compound & symmetry & system & functional & electron work function [eV] \\
\hline
Cu$_{13}$Si$_{2}$ & #2 & (2$\bar{1}$0) slab & r2SCAN & 4.90 \\
LaIr$_{2}$As$_{2}$ & #129 & (103) slab & r2SCAN+rVV10 & 3.98 \\
ScRuP & Pnma & (101) surface & r2SCAN & 3.26 \\
Sc3ReO & C2/m & (10-1) surface & r2SCAN & 2.91 \\
ScTi$_{9}$N$_{9}$ & #2 & ($\bar{1}$21) slab & PBEsol & 2.86 \\
La$_{3}$N$_{2}$ & #12 & (10$\bar{1}$) slab & r2SCAN+rVV10 & 2.64 \\
Ba$_{2}$Pd$_{7}$ & #166 & (10$\bar{1}$1) slab & r2SCAN & 2.69 \\
B2 YIn & #221 & (321) slab & r2SCAN & 3.42 \\